compound; case; method; remark; result
C guest atoms at the symmetric (10-12)[1-210] tilt boundary of hcp Ru; interstitial occupancy, solute areal density of 2.92×10¹⁴ cm⁻²; r2SCAN + Landauer transport; "this method missed its lab check on pure metals' clean boundaries; may not be converged"; "specific resistance added to the clean boundary's 0.001 fΩ m²; specific resistance 0.545 fΩ m²; mean electron reflection probability 48.6 %; Landauer conductance per area 0.8926 ×10¹⁵ S/m²"
Al-site W in the Σ5 (310)/[001] symmetric tilt GB of RuAl with the CsCl structure; solute coverage of 3.55 nm⁻²; r2SCAN + Landauer transport; "this method missed its lab check on pure metals' clean boundaries; the solute hardly binds there; the solute's site lies off the boundary plane; may not be converged"; "specific resistance added to the clean boundary's 0.18 fΩ m²; specific resistance 2.57 fΩ m²; mean electron reflection probability 77.0 %; Landauer conductance per area 0.2996 ×10¹⁵ S/m²"
Sc solutes at the symmetric Σ11 (113)[1-10] tilt boundary in fcc Cu; substitutional (Cu replaced), solute loading 3.14 atoms per nm²; LAK + Landauer transport; "the same calculation in r2SCAN missed its lab check on pure metals' clean boundaries; may not be converged"; "specific resistance added to the clean boundary's 0.331 fΩ m²; specific resistance 0.398 fΩ m²; mean electron reflection probability 31.1 %; Landauer conductance per area 0.7807 ×10¹⁵ S/m²"
Al at the grain boundary of a Σ7 (321)[-111] symmetric tilt bicrystal of bcc Mo; substitutional (Mo replaced), solute loading 5.38 atoms per nm²; r2SCAN + Landauer transport; "this method missed its lab check on pure metals' clean boundaries; the solute changed the boundary's structure; may not be converged"; "specific resistance added to the clean boundary's 0.521 fΩ m²; specific resistance 1.29 fΩ m²; mean electron reflection probability 60.5 %; Landauer conductance per area 0.4701 ×10¹⁵ S/m²"
Ta at the Σ11 (113)[1-10] symmetric tilt grain boundary in fcc Rh; substituting for Rh, 1.19 solute atoms per nm²; r2SCAN + Landauer transport; "this method missed its lab check on pure metals' clean boundaries; the solute hardly binds there; the solute's site lies off the boundary plane; may not be converged"; "specific resistance added to the clean boundary's 0.046 fΩ m²; specific resistance 0.240 fΩ m²; mean electron reflection probability 36.2 %; Landauer conductance per area 1.508 ×10¹⁵ S/m²"
Mg at the Σ11 (113)[1-10] symmetric tilt grain boundary in fcc Ir; substituting for Ir, 8.16 solute atoms per nm²; PBEsol with spin–orbit coupling + Landauer transport; "the same calculation in r2SCAN missed its lab check on pure metals' clean boundaries; may not be converged"; "specific resistance added to the clean boundary's 0.614 fΩ m²; specific resistance 0.942 fΩ m²; mean electron reflection probability 64.6 %; Landauer conductance per area 0.6860 ×10¹⁵ S/m²"
C at the asymmetric 104° grain boundary (2 -3 5)/(-1 0 -1) in MnP-type NiSi; lowest-lying configuration found, 3.16 solute atoms nm⁻²; r2SCAN + Landauer transport; "this method missed its lab check on pure metals' clean boundaries; the solute changed the boundary's structure; a lower structure may exist; may depend on the cell's size; may not be converged"; "specific resistance added to the clean boundary's 0.32 fΩ m²; specific resistance 2.26 fΩ m²; mean electron reflection probability (incident from the (2 -3 5) grain) 55.9 %; mean electron reflection probability (incident from the (-1 0 -1) grain) 59.1 %; Landauer conductance per area 0.2549 ×10¹⁵ S/m²"
Σ3 (112) symmetric tilt grain boundary about the [1-10] axis in CsCl-type NiAl, with S substituting for Al; solute coverage of 2.49 nm⁻²; PBEsol + Landauer transport; "the same calculation in r2SCAN missed its lab check on pure metals' clean boundaries; may not be converged"; "specific resistance added to the clean boundary's 0.357 fΩ m²; specific resistance 0.637 fΩ m²; mean electron reflection probability 40.1 %; Landauer conductance per area 0.6293 ×10¹⁵ S/m²"
Cl occupying Ti sites at the (113) twin plane in C54 TiSi2; 1.4 solute atoms per nm², axes named a < b < c; LAK + Landauer transport; "the same calculation in r2SCAN missed its lab check on pure metals' clean boundaries; may not be converged"; "specific resistance added to the clean boundary's 0.59 fΩ m²; specific resistance 2.25 fΩ m²; mean electron reflection probability 57.7 %; Landauer conductance per area 0.2561 ×10¹⁵ S/m²"
interstitial H at the Σ3 (112)[1-10] symmetric tilt grain boundary in fluorite CoSi2; solute coverage of 2.89 nm⁻²; PBEsol + Landauer transport; "the same calculation in r2SCAN missed its lab check on pure metals' clean boundaries; the solute changed the boundary's structure; may not be converged"; "specific resistance added to the clean boundary's -0.56 fΩ m²; specific resistance 1.05 fΩ m²; mean electron reflection probability 46.1 %; Landauer conductance per area 0.4410 ×10¹⁵ S/m²"